Simulation summary

Task: estimate the ωB97X-D3(BJ) result for the gas-phase abstraction Ru(CH3)Cp(CO)2 + NH2 → Ru(CH2)Cp(CO)2 + NH3.
Answer: Hirshfeld charge on the Ru in the first product 0.33 e, N-H distance (new bond in the second product) 1.01 Å, N-H Mayer bond order (new bond in the second product) 1.00 and Hirshfeld charge on the N in the second product -0.33 e